the Σ27 (115)[1-10] symmetric tilt grain boundary in bcc W was studied in r²SCAN (remark: not checked against measurements), where its work of separation relative to the crystal's relaxed free surfaces equals 5.33 J/m^2 and its W_sep (perfect crystal, cleaved on the boundary planes) equals 8.24 J/m^2.
the Σ57 (227)[1-10] symmetric tilt grain boundary in fcc Al was studied in r²SCAN (remark: not checked against measurements), where its work of separation relative to the crystal's relaxed free surfaces equals 1.75 J/m^2 and its W_sep (perfect crystal, cleaved on the boundary planes) equals 2.22 J/m^2.
the Σ99 (771)[1-10] symmetric tilt grain boundary in diamond-cubic Si was studied in r²SCAN (remark: not checked against measurements; a lower structure may exist; may depend on the cell's size), where its work of separation relative to the crystal's relaxed free surfaces equals 2.96 J/m^2.
the Σ97 (5 5 12)[1-10] symmetric tilt grain boundary in bcc Ta was studied in r²SCAN (remark: not checked against measurements; may depend on the cell's size), where its work of separation relative to the crystal's relaxed free surfaces equals 4.93 J/m^2.